Calculated properties

1. Bi3SbO7 (P-1), (110) facet: DFT-r2SCAN (remark: may be polar) surface energy 0.72 J/m²
2. Zn4SeS3 (R3m): r2SCAN+rVV10 density 4.51 g/cm³, energy above competing phases 9 meV/atom, cohesive energy 3.26 eV/atom
3. CaAl2Si2-type BaMg2As2 (P-3m1): DFT-HSE06 computed band gap 1.66 eV
4. scandium selenide (Sc5Se3) (Pnma): DFT-r2SCAN bulk modulus 78 GPa
5. Sc6CoSb2 (P-62m): r2SCAN+rVV10 volume 21.7 Å³ per atom
6. La2MnTiO6 (P21/c): r2SCAN+U density 6.19 g/cm³, energy above competing phases -24 meV/atom
7. La-Zn-Sn-Bi compound La2ZnSnBi3 (P-4m2): Meep, on r2SCAN wire-grid extinction ratio at 248 nm 24.0 dB, wire-grid transmittance at 248 nm 50 %
8. Ba4SiP4 (P-43n): DFT-HSE06 net moment 0.00 μB per atom